DFT results

With r2SCAN meta-GGA, we obtain for B<sub>2</sub>Cr<sub>3</sub>W (Fmm2, orthorhombic) a formation energy from the elements of -0.19 eV atom⁻¹.

Calculations on LaSr<sub>3</sub>Te<sub>4</sub> (Cmmm, orthorhombic) with r2SCAN+rVV10 yield a formation energy from the elements of -1.96 eV atom⁻¹.

With r2SCAN meta-GGA, we obtain for Mg<sub>3</sub>NiY<sub>10</sub> (P6<sub>3</sub>/mmc, hexagonal) a worst-axis ρ<sub>0λ</sub> of 41.7 ×10⁻¹⁶ Ω m².

With r2SCAN+rVV10, we obtain for CsOTl (C2/m, monoclinic) a mean Cs Bader volume of 35.0 Å^3, a mean Tl Bader volume of 32.5 Å^3 and a mean O Bader volume of 14.8 Å^3.

With r2SCAN meta-GGA, we obtain for Mg6ZrO8 (Fm-3m) a rate of change of the band gap with pressure of 62.5 meV/GPa, a computed dE_g/d ln V of -8.53 eV, a computed logarithmic volume derivative of the minimum direct bandgap of -8.67 eV and a K of 137 GPa.

With r2SCAN meta-GGA, we obtain for CaGa<sub>3</sub>O<sub>7</sub>Y (Cmm2, orthorhombic) a number of 4d electrons per yttrium atom in filled states of 1.1, an Y 4d-band center vs. VBM (occupied states) of -2.22 eV, a number of 4s electrons per gallium atom in filled states of 0.5, a Ga 4s-band center vs. VBM (occupied states) of -4.98 eV, a number of 4p electrons per gallium atom in filled states of 0.8 and a Ga 4p-band center vs. VBM (occupied states) of -2.93 eV.

With r2SCAN meta-GGA, we obtain for P<sub>3</sub>Ru<sub>4</sub>Y (P4/mmm, tetragonal) a reflectance dip wavelength of 680 nm and a minimum reflectance of the dip of 41 %.

With r2SCAN meta-GGA, we obtain for Cu<sub>2</sub>La<sub>8</sub>Pt (C2/m, monoclinic) an atomic volume of 30.0 Å³ per atom.